{"compound": "beta-SiC", "system": "P = 9 GPa", "method": "GLLB-SC", "me* [m₀]": 0.30, "experiment": "SiC (zincblende, F-43m) at ambient pressure: electron mass 0.31 m_e"}